Simulation summary

Formula	Case	Method	Remark	Al-N bond length in the transition state (breaking bond) [Å]	Transition-state imaginary-mode wavenumber with immobile slab atoms, sign dropped [1/cm]	q_ads(TS), net Bader charge [e]	Zero-point vibrational energy correction to the forward reaction barrier [eV]
the reaction Al(N(CH3)2)2(iPr-amd)* → Al(N(CH3)2)2* + iPr-amd* on Al/Cu-terminated θ-CuAl2(101)	iPr-amd: N,N'-diisopropylacetamidinate	rev-vdW-DF2	the surface itself rearranges; DFT didn't follow the whole path	2.79	65	-0.84	-0.04